Computed values

According to r²SCAN+rVV10, Mn_4 cluster on the clean GaN(10-10) surface (most stable configuration found, no reaction with the surface) (remark: this method missed its lab check; the intact adatom is only metastable; a much lower form may have been missed; the flat form isn't level) has an energy gain per atom on clustering of isolated adatoms (positive if clustering is favourable) of 0.25 eV and an E_(N−1) + E1 − EN (adsorbed clusters and isolated adatom) of 0.72 eV.